formula & system & functional & remark & result \\
\hline
Co(0001) (clean surface) & surface Co atom (bonded to 9 Co, and to 2 Si of the adsorbate; 0.1 Å above the adsorbate-free surface's top heavy atom) beside reacted Si2H6 (split into H4Si2 (on Co) and 2 × H (on Co)), θ = 1.19 nm⁻² & r²SCAN ΔSCF on r²SCAN+rVV10 geometries & its lab check passed, but had no case like this; other products may be lower; about the mean of a spin-split line & cobalt 2p3/2 core-electron binding energy shift (ΔCEBE) from the same level in the substrate 0.06 eV; ΔBE_initial(Co 2p3/2) vs. substrate peak -0.03 eV; final-state contribution to the Co 2p3/2 core-level shift relative to the substrate peak 0.09 eV \\
clean CoSi$_2$(111) surface with Si–Co–Si trilayer termination & surface Co atom (bonded to 7 Si, and to Hf of the adsorbate; 0.6 Å below the adsorbate-free surface's top heavy atom; one of 3 alike) beside intact adsorbed Hf(NEtMe)4, θ = 0.91 nm⁻² & r²SCAN ΔSCF on r²SCAN+rVV10 geometries & its lab check passed, but had no case like this & cobalt 2p3/2 core-electron binding energy shift (ΔCEBE) from the same level in the substrate -0.17 eV; ΔBE_initial(Co 2p3/2) vs. substrate peak -0.06 eV; final-state contribution to the Co 2p3/2 core-level shift relative to the substrate peak -0.11 eV \\
Rh(111) (clean surface) & Co atom (in C2CoNO3; bonded to N and 2 C, and to 3 Rh of the surface) of reacted Co(CO)3(NO) (split into C2CoNO3 (on Rh) and CO (on Rh)), θ = 1.01 nm⁻² & RPBE ΔSCF on r²SCAN+rVV10 geometries & not checked against measurements; other products may be lower; less sure for a transition metal in a compound & ΔBE(Co 2p3/2) vs. Co bonded to N and 3 C in Co(CO)$_3$(NO)(g) (adsorbate-free surface work function added) -3.53 eV \\